C4 Mo1 N1 Ti4 [R-3m], W_Mo, 1 of 4 replaced by PET-OMat-S (machine-learned potential) -> energy of substitution 0.1 eV
Ru4Cu3O12 [Im-3], P substituting for O, 1 in 24 by r2SCAN+D3(BJ)-ATM (remark: doubtful: it includes the strain energy of another functional's geometry) -> energy of substitution 2.4 eV
manganese iron sulfide MnFeS3 [P21/m], (010) surface plane, 8.1 Å thin film by DFT (LDA) (remark: doubtful) -> electronic density of states near the Fermi level (within about 0.2 eV) 0.741 states/eV per atom, spin polarisation in the vicinity of the Fermi level -6.35 %, maximum local spin moment 1.998 μB
Pd-Pt-Cu compound Pd3PtCu4 [Im-3m] by PET-OMAD-S (machine-learned potential) -> ΔHf -0.1 eV atom⁻¹
yttrium palladium indium germanide Y2Pd4InGe3 [C222] by r2SCAN+D3(BJ)-ATM -> electronic density of states near the Fermi level (within about 0.4 eV) 0.519 states/eV per atom
Mg-Au-Zn compound Mg3AuZn8 [Cm], Zn_Mg⁰ (next to 1 Au, 3 Mg and 12 Zn), 36-site supercell, all Δμ = 0 relative to the elemental phases by DFT (PBEsol) -> E_form 0.7 eV
niobium titanium selenide Nb2TiSe6 [C2/m] by r2SCAN+rVV10 -> ΔHf -1.1 eV atom⁻¹
W3MoC2 [P2/m], neutral C vacancy (site 2 of 4), 36-atom cell by hybrid DFT (HSE06) -> electronic density of states near the Fermi level (within about 0.4 eV) 0.399 states/eV per atom
Sc-V-Ga compound ScV2Ga4 [I4/mmm], (101) surface plane, 12.0 Å thin film by hybrid DFT (HSE06) -> electronic density of states near the Fermi level (within about 0.2 eV) 0.457 states/eV per atom
ordered In0.125Ga0.875As [Pm], Si_Ga (site 2 of 7), 1 of 14 replaced by DFT (LDA) -> calculated E_LUMO − E_HOMO 0.000 eV
Ru-Co-Cu compound Ru2Co4Cu [P3m1] by DFT (PBEsol) -> elastic stiffness c13 134.8 GPa, elastic stiffness c33 426.6 GPa, elastic stiffness c44 94.57 GPa, maximum local spin moment 1.681 μB, νH 0.292
S1 Se1 Si1 [C2/m], As_S, As doping level: 6.25% by TASK -> calculated E_LUMO − E_HOMO 1.564 eV